DFT results

B3-type GaN with cation-site occupancies of 2.08% Li and 4.17% Zr, stress-free, one quasi-random Ga45Zr2LiN48 cell by HSE06 on r2SCAN+rVV10 geometries (remark: this method missed its lab check) => computed E_g (counting any defect levels) 2.65 eV
P42/nmc tetragonal ZrO₂, Fe on 12.5% of cation sites, compensating O vacancies on 3.12% of O sites, stress-free, one quasi-random Zr28Fe4O62 cell by r2SCAN+rVV10 (remark: not checked against measurements; the tetragonal cell is distorted, and is tetragonal only on average) => computed E_g (counting any defect levels) 1.78 eV
(110)-oriented 180° domain wall in tetragonal PbTiO₃, at +1% biaxial strain across the polar axis by HSE06 on r2SCAN+rVV10 geometries (remark: not checked against measurements) => computed E_g (of a single domain, on the supercell's k-mesh) 2.90 eV, computed E_g (with the walls, on the supercell's k-mesh) 2.94 eV, VBM energy measured from the VBM of a single domain -0.04 eV, conduction band edge relative to a single domain's 0.00 eV
P42/nmc tetragonal Hf₀.₅Zr₀.₅O₂, Ca on 6.25% of cation sites, compensating O vacancies on 3.12% of O sites, clamped to the polar phase's (111) plane at 0% biaxial strain, in its own lowest orientation, one quasi-random Hf15Zr15Ca2O62 cell by HSE06 on r2SCAN+rVV10 geometries (remark: not checked against measurements; the tetragonal cell is distorted, and is tetragonal only on average) => computed E_g (counting any defect levels) 5.59 eV
P42/nmc tetragonal HfO₂, Nd on 6.25% of cation sites, compensating O vacancies on 1.56% of O sites, clamped to the polar phase's (111) plane at 0% biaxial strain, in its own lowest orientation, one quasi-random Hf30Nd2O63 cell by HSE06 on r2SCAN+rVV10 geometries (remark: not checked against measurements; the tetragonal cell is distorted, and is tetragonal only on average; 4f levels left out) => computed E_g (counting any defect levels) 5.90 eV
a 4-layer stack of WSe2 in AbA CaC AbA BaB stacking, sites lettered from the bottom, anions in capitals by HSE06 on r2SCAN+rVV10 geometries (remark: not checked against measurements) => computed E_g 1.68 eV
rocksalt MgO with 4 Mg replaced by Be in a supercell of 16 formula units, one quasi-random cell, stress-free, space group P1 by PBEsol (remark: not checked against measurements) => computed E_g 4.50 eV
P21/c ZrO₂ with 9.38% of the cations replaced by Sr, charge-balanced by O vacancies at 4.69% site concentration, stress-free, one quasi-random Zr29Sr3O61 cell by HSE06 (remark: not checked against measurements) => computed E_g (counting any defect levels) 5.17 eV
polar orthorhombic (Pca21) HfO2 with Al on 6.25% of the cation sites and compensating vacancies on 1.56% of the O sites, with the dopants filling adjacent cation planes in turn, normal to the polar phase's b axis, stress-free, Hf30Al2O63 cell, uniform polarization reversal with oxygen crossing the cation planes, through Pbcm by HSE06 on r2SCAN+rVV10 geometries => computed E_g (at the transition state) 4.98 eV
orthorhombic Pca2₁ HfO₂, (101) film at -3% biaxial strain, lowest unconstrained path found for polarization reversal in 32 formula units by HSE06 on r2SCAN+rVV10 geometries (remark: the saddle is unconfirmed) => computed E_g (at the transition state) 6.30 eV
(Sc, Nb) co-doped CaTiO₃ perovskite (1 Sc and 1 Nb on Ti sites per 8 f.u.), lowest arrangement found, stress-free, space group P1 by DD-PBE0 on r2SCAN+rVV10 geometries (remark: not checked against measurements) => computed E_g 3.83 eV
layered hexagonal (held flat) AlN with B on 16.7% of the cation sites, clamped to the wurtzite phase's (0001) plane at +2% biaxial strain, one quasi-random Al40B8N48 cell by r2SCAN+rVV10 (remark: the same calculation in HSE06 missed its lab check) => computed E_g (counting any defect levels) 3.88 eV
bilayer of GaSe-type Ga2SSe (Se-Ga-Ga-S from the bottom) on H-MoTe2 in AbA CaaC stacking, sites lettered from the bottom, anions in capitals, strained to a common lattice by HSE06 on r2SCAN+rVV10 geometries (remark: not checked against measurements) => computed E_g 1.33 eV
polar orthorhombic (Pca21) Hf0.75Zr0.25O2 with uncompensated vacancies on 1.56% of the O sites, stress-free, one quasi-random Hf24Zr8O63 cell, uniform polarization reversal through the tetragonal structure by HSE06 on r2SCAN+rVV10 geometries => computed E_g (at the transition state) 2.35 eV
vacancy-compensated La-doped Pca2₁ Hf₀.₅Zr₀.₅O₂, La on 6.25% of cation sites and vacancies on 1.56% of O sites, (001) film at -3% biaxial strain, one quasi-random Hf15Zr15La2O63 cell, uniform polarization reversal with oxygen crossing the cation planes, through Pbcm by HSE06 on r2SCAN+rVV10 geometries => computed E_g (at the transition state) 4.95 eV
polar orthorhombic (Pca21) Hf0.5Zr0.5O2, (101) film at -2% biaxial strain, one quasi-random Hf16Zr16O64 cell by HSE06 on r2SCAN+rVV10 geometries (remark: not checked against measurements) => computed E_g 5.76 eV